First-principles data

## wurtzite AlN, hafnium-yttrium pair (Hf_Al–Y_Al), charge -1, spin 1, about Cs symmetry, nucleus: Al with 4 N at 1.86 to 1.93 Å, 3.05 Å from the atom with the most spin
DD-PBE0 on HSE06 geometries results
remark: the isotropic part lacks core polarization
isotropic ²⁷Al hyperfine coupling a: 17.1 MHz
axial ²⁷Al hyperfine coupling b (A∥ = a + 2b): 0.66 MHz

## θ-Al2O3 in C2/m, Hf on Al's site next to Si on Al's site, charge -1, spin 1/2, on the Al site with 4 O at a mean 1.77 Å and the Al site with 6 O at a mean 1.93 Å, about Cs symmetry, nucleus: Al with 4 O at 1.76 to 1.81 Å, 2.98 Å from the atom with the most spin, mean of 2 alike
PBEsol on HSE06 geometries results
remark: the isotropic part lacks core polarization
isotropic ²⁷Al hyperfine coupling a: 80.2 MHz
axial ²⁷Al hyperfine coupling b (A∥ = a + 2b): 10.8 MHz